Computed values

* a single Au adatom on Au(111) under 1.5% of biaxial tension: r2SCAN+rVV10 distance to the closest Au atom at the transition state for the easiest surface hop 2.63 Å, adatom z coordinate at the saddle point of the easiest hop, with the clean surface's topmost atom at z = 0 1.93 Å, Bader charge in the transition state (TS) of the easiest hop -0.09 e, absolute value of the Hirshfeld-projected spin moment on the adatom, easiest-hop TS 0.00 μB
* isolated Co adatom on one Au layer pseudomorphic with Ru(0001): r2SCAN+rVV10 (remark: the added element's arrangement is assumed) nearest-neighbour distance to Au at the preferred adsorption site 2.55 Å, vertical adatom height in the most favourable adsorption site, referenced to the clean surface's outermost atom 2.00 Å, atoms-in-molecules (AIM) charge at the lowest-energy site 0.45 e, adatom local spin magnetic moment, magnitude, by Hirshfeld analysis at the energetically most favorable site 2.17 μB, energy in the hcp hollow less that in the fcc hollow 0.035 eV